Simulation summary

compound	symmetry	method	ε_∞	ionic permittivity	refractive index (RI)	refractive index anisotropy (Δn)	electronic zero-frequency reflectivity R(0)	electronic polarizability [Å³ per formula unit]
SrMnIrO6	P312	r2SCAN+U and HSE06	5.89	9.06	2.43	0.766	0.173	17.7